crystal  symmetry  system  experiment  theory  remark  result
barium silver sulfide (BaAg2S2)  No. 141  -  -  DFT-PBEsol  without LO-TO splitting  highest zone-center phonon 343 cm⁻¹
WOCl4  No. 79  -0.5% (001) biaxial strain  -  DFT (LDA)  -  energy relative to the unstrained cell 0.147 meV/atom; mean in-plane stress, positive in tension -0.193 GPa
SbAs2P9  No. 1  -  -  DFT (LDA)  doubtful: it includes the strain energy of another functional's geometry  formation energy 0.13 eV per atom
CdCuOS  No. 129  -  -  PBEsol+DMFT  -  computed band gap 0.39 eV
TiHf2CN2  No. 107  -  -  HSE03  -  computed band gap 0.00 eV
La2ScSn2  Immm  on the lattice of La2ScGe2  -  DFT-r2SCAN  -  electron-phonon coupling constant λ 0.304; electrons' mean free path at 300 K 4.750 nm
Mg-Ni-Rh compound Mg8NiRh3  No. 12  -  -  DFT-PBEsol  -  longitudinal speed of sound in a polycrystal 5.162 km/s; transverse speed of sound in a polycrystal 3.058 km/s; elastic Debye temperature 393.9 K
hafnium niobium germanide (HfNbGe2)  No. 44  -  -  PET-OMat-S (machine-learned potential)  -  lowest optical phonon at the zone centre (negative if imaginary) 74.36 cm⁻¹
ordered In2STe1.5Se0.5  No. 1  -1% (010) biaxial strain  -  WC  -  computed band gap 0.90 eV
K2NiF4-type Ba2SnO4  -  uniaxial strain ∥ [001]: -0.5%  -  DD-RSH-CAM  -  computed band gap 5.62 eV
cadmium beryllium zinc sulfide (CdBeZn2S4)  No. 156  -  -  LC-ωPBE  -  volume 19.1 Å³ per atom
AlBAs2  No. 115  +1% (001) biaxial strain  -  DFT-r2SCAN  -  volume 18.4 Å³ per atom
Ta3NbCr2  P4/mmm  on the lattice of Ta3NbMo2  -  DFT-r2SCAN  -  mean distance to the nearest neighbour 2.766 Å; mean distance from the Cr site to its 8 nearest neighbours 2.749 Å
Ge2N2O  No. 36  (001)-plane biaxial strain: +1.6%, cell clamped out of plane  -  DFT-HSE06  -  computed smallest direct gap 4.308 eV
V-Cu compound VCu3  No. 139  constrained to the VNi3 lattice  -  DFT-PBEsol  -  density of states within about 0.2 eV of the Fermi level 1.019 states/eV per atom; mean Fermi velocity 2.054 10⁵ m/s; spin polarisation near the Fermi level 9.03 %; largest spin moment on one atom 0.503 μB
ordered Ta0.5Nb0.5Bi  No. 25  -  -  r²SCAN+SOC  -  volume 22.9 Å³ per atom
Ta-Ru-Pt-Ni compound TaRuPtNi  No. 47  -  -  BEEF-vdW  -  volume 14.5 Å³ per atom
lanthanum yttrium selenide (LaYSe4)  No. 12  -  -  DFT-HSE06  -  shear modulus (Hill average) 20.64 GPa; Young's modulus (Hill average) 55.41 GPa; highest zone-centre vibration of the computed cell 294.7 cm⁻¹; Poisson's ratio (Hill average) 0.342; longitudinal speed of sound in a polycrystal 4.029 km/s; transverse speed of sound in a polycrystal 1.974 km/s
Ba-Zn-Cu compound BaZnCu  No. 187  constrained to the BaAuCu lattice  -  DFT-PBEsol  -  resistivity from phonons at 300 K (in the basal plane) 18.98 μΩ cm; resistivity from phonons at 300 K (along c) 30.22 μΩ cm; electron-phonon coupling constant λ 0.449; electrons' mean free path at 300 K 6.464 nm
gold bismuth sulfide (Au3BiS4)  No. 121  -  -  r²SCAN+SOC  -  volume 24.2 Å³ per atom
B7N5P2  I-4m2  at 20 GPa  -  DFT-HSE06  -  computed band gap 1.30 eV
Sb2SSe2  No. 12  -  -  MACE-MPA-0+D3(BJ) (machine-learned potential)  doubtful: it relaxed to a cell whose proportions differ from the given one's by over 8%  volume 27.2 Å³ per atom
YTaN2O  No. 26  -  -  AM05  -  volume 12.5 Å³ per atom
Sn3CSi  No. 160  -  -  DFT-PBEsol  -  lowest optical phonon at the zone centre (negative if imaginary) 19.03 cm⁻¹
SrAuAs  P63/mmc  -  -  optB88-vdW  -  volume 25.4 Å³ per atom
SiTe  No. 36  -  SiTe (amorphous): optical gap 1.24 eV (mobility edge to mobility edge transition, pump-probe reflectivity)  evGW@r²SCAN  -  computed band gap 1.23 eV
francium palladium hydride (Fr2PdH6)  No. 225  -  -  DFT-PBEsol  -  volume 20.4 Å³ per atom
MgPb2S2Se  No. 71  -  -  DFT-r2SCAN  -  volume 24.5 Å³ per atom
MgHg2STe2  No. 156  -  -  DFT-PBEsol  -  elastic constant C44 11.64 GPa; Poisson's ratio (Hill average) 0.354; longitudinal speed of sound in a polycrystal 3.084 km/s; transverse speed of sound in a polycrystal 1.466 km/s; elastic Debye temperature 157.2 K
Mn-Co-Pd compound MnCo2Pd  No. 99  -  -  r²SCAN+rVV10  -  magnetic moment 1.97 μB per atom
mercury tin sulfide (HgSnS2)  No. 186  -  -  rVV10  -  volume 27.4 Å³ per atom
potassium cobalt oxide (KCoO2)  No. 129  -  -  DFT (LDA)  not the ground state  largest spin moment on one atom 2.831 μB